Simulation summary

- Ca2SnTe3 [Immm], at 300 K: r²SCAN+rVV10 cubic-to-harmonic force ratio in percent at classical thermal displacements 23, percent of heat-carrying phonon scattering due to four-phonon processes 24, coherences' conductivity κ_C as a percentage of total lattice thermal conductivity 8
- chalcopyrite AgAlS2 [I-42d], at 300 K: r²SCAN cubic-to-harmonic force ratio in percent at classical thermal displacements 21, percent of heat-carrying phonon scattering due to four-phonon processes 30, coherences' conductivity κ_C as a percentage of total lattice thermal conductivity 15
- BaCa2MgO8Si2 [No. 147], 600 K: r²SCAN cubic-to-harmonic force ratio in percent at classical thermal displacements 20, percent of heat-carrying phonon scattering due to four-phonon processes 24, coherences' conductivity κ_C as a percentage of total lattice thermal conductivity 33
- PdBr2 [C2/c], at 300 K: r²SCAN+rVV10 cubic-to-harmonic force ratio in percent at classical thermal displacements 20, percent of heat-carrying phonon scattering due to four-phonon processes 21, coherences' conductivity κ_C as a percentage of total lattice thermal conductivity 4
- Ga2Mn3O8 [No. 12], 300 K: r²SCAN+U cubic-to-harmonic force ratio in percent at classical thermal displacements 15, percent of heat-carrying phonon scattering due to four-phonon processes 7, coherences' conductivity κ_C as a percentage of total lattice thermal conductivity 3
- 8H-carborundum [No. 186], 600 K: r²SCAN cubic-to-harmonic force ratio in percent at classical thermal displacements 14, percent of heat-carrying phonon scattering due to four-phonon processes 3, coherences' conductivity κ_C as a percentage of total lattice thermal conductivity 1
- RuO(PO4) [C2/c], at 600 K: r²SCAN cubic-to-harmonic force ratio in percent at classical thermal displacements 20, percent of heat-carrying phonon scattering due to four-phonon processes 24, coherences' conductivity κ_C as a percentage of total lattice thermal conductivity 13
- AlInMnTe4 [No. 82], 600 K: r²SCAN+rVV10 cubic-to-harmonic force ratio in percent at classical thermal displacements 29, percent of heat-carrying phonon scattering due to four-phonon processes 20, coherences' conductivity κ_C as a percentage of total lattice thermal conductivity 4
- CdO6PtSr3 [No. 167], 600 K: r²SCAN cubic-to-harmonic force ratio in percent at classical thermal displacements 22, percent of heat-carrying phonon scattering due to four-phonon processes 9, coherences' conductivity κ_C as a percentage of total lattice thermal conductivity 21
- Ta2O5 (ditantalum pentoxide) [No. 8], 300 K: r²SCAN cubic-to-harmonic force ratio in percent at classical thermal displacements 13, percent of heat-carrying phonon scattering due to four-phonon processes 9, coherences' conductivity κ_C as a percentage of total lattice thermal conductivity 23
- CdZnTe2 [P3m1], at 300 K: r²SCAN+rVV10 cubic-to-harmonic force ratio in percent at classical thermal displacements 23, percent of heat-carrying phonon scattering due to four-phonon processes 25, coherences' conductivity κ_C as a percentage of total lattice thermal conductivity 1
- Be2CuGaS4 [No. 121], 300 K: r²SCAN cubic-to-harmonic force ratio in percent at classical thermal displacements 17, percent of heat-carrying phonon scattering due to four-phonon processes 10, coherences' conductivity κ_C as a percentage of total lattice thermal conductivity 1